Compound	Symmetry	Method	Cell volume per atom [Å^3/atom]
Ni3PdGeSi3	Pm, #6	r2SCAN+rVV10	13
Mn4Ir7Ge6	Im-3m	PBE	15